Calculated properties

[GGA-PBEsol] Mo2Ge3 (space group C2/m) (remark: without LO-TO splitting): highest Γ-point phonon frequency = 281 cm⁻¹
[GGA-PBEsol] tetragonal HfZrNb₂Si₂ (hafnium zirconium niobium silicide) (space group I4mm) (remark: without LO-TO splitting): highest Γ-point phonon frequency = 363 cm⁻¹
[GGA-PBEsol] tetragonal V₂MoPd intermetallic (space group P4/mmm) (remark: without LO-TO splitting): highest Γ-point phonon frequency = 287 cm⁻¹
[PET-OMAD-S (machine-learned potential)] Mg4La2PtCu (space group Amm2) (remark: without LO-TO splitting): highest Γ-point phonon frequency = 252 cm⁻¹